Computed values

Crystal; System; Method; Remark; Isotropic ⁷³Ge hyperfine coupling a [MHz]; Axial ⁷³Ge hyperfine coupling b (A∥ = a + 2b) [MHz]
α-Ge; P-vacancy pair (P(Ge)–V(Ge)), at the measured lattice, charge -2, spin 1/2, about Cs symmetry, nucleus: Ge with 4 Ge at 2.45 to 2.46 Å, 4.32 Å from the atom with the most spin, mean of 2 alike; DD-PBE0 on HSE06 geometries; "probably depends on the cell's size; sensitive to the k-mesh; the isotropic part lacks core polarization"; -3.92; -0.97